Computed values

- C$_6$H$_{22}$Br$_4$N$_2$Sn (#2), at 2 GPa: PET-MAD-S 1.6+D3(BJ) (machine-learned potential) lowest q = 0 optical phonon frequency ν$_{opt}$ (minus sign if imaginary) 47.41 1/cm
- Mg$_2$CdZnTe$_4$ (#121): r2SCAN E$_{form}$ -0.8 eV/atom